Calculated properties

PtPdGeSi (space group Pm)
functional: vdW-DF-cx
N(E) within ~0.2 eV of EF: 0.244 states/eV per atom

NiAs-type MnSe (space group P63/mmc), -2% biaxial strain in the (0001) plane
functional: PET-OMat-S (machine-learned potential)
strain energy per atom: 3.373 meV/atom
avg. in-plane stress (+ = tension): -1.279 GPa

RbO4Cl (space group F-43m, no. 216), biaxial ε∥ = +1.2%, (001) plane
functional: PBE
crystallographic density Dx: 2.522 g/cm^3
mean NN distance: 1.769 Å
distance from chlorine to the closest atom in its first coordination shell: 1.471 Å
distance from Cl to its farthest first-shell neighbor: 1.471 Å
strain along the (001) plane normal: -0.920 %
measured: unstrained RbO4Cl (Pnma): density = 3.04 g/cm³ (298 K)

Na6Cl5I (space group Cmmm, no. 65), (001)-plane biaxial strain: +1.5%, cell clamped out of plane
functional: PBE
electron effective mass: 0.37 m_0

GeSi3 (space group P2/m, no. 10), biaxial ε∥ = -1.6%, (100) plane
functional: r2SCAN
calculated minimum direct energy gap: 0.598 eV

In3Ga2P3As2 (space group Imm2, no. 44), biaxial ε∥ = -1.5%, (010) plane
functional: LDA
electron effective mass: 0.04 m_0

InAlO3 (space group Pm-3m, no. 221)
functional: PBE
remark: without LO-TO splitting
ω_max(Γ): 759 cm-1

In3GaSb2Bi2 (space group Cm, no. 8)
functional: PET-OMat-S (machine-learned potential)
bulk modulus K: 33 GPa

AlB3N3P (space group Imm2, no. 44), P = 6 GPa
functional: rev-vdW-DF2
hole effective mass (harmonic mean over directions): 0.561 m_0

ZrTaPdZn (space group P4mm, no. 99)
functional: MACE-MPA-0 (machine-learned potential)
minimum optical phonon frequency ω_min at the Γ point (imaginary modes negative): 94.54 cm-1

TiVO4 (space group Pmn21, no. 31), +2.25% [001]/[100] shear strain
functional: LDA
maximum site-projected spin moment: 0.813 Bohr magnetons

In3GaSe4 (space group P3m1, no. 156), +2% strain applied along the [11-20] axis
functional: PBE+D3(BJ)
average transverse strain: -0.499 %

TiTaSi4 (space group F222, no. 22)
functional: LDA
mean atomic volume: 13.8 Å³/atom

ZrSi2GeO8 (space group P-1, no. 2), P = 12 GPa
functional: rigid-ion Morse (force field)
mean atomic volume: 9.3 Å³/atom

Na2Ba2H3F3 (space group P-4m2, no. 115), P = 3 GPa
functional: PBEsol+D3(BJ)
electron effective mass: 0.92 m_0

RbGaF4 (space group I-4m2, no. 119)
functional: PBE
enthalpy of formation: -2.67 eV/atom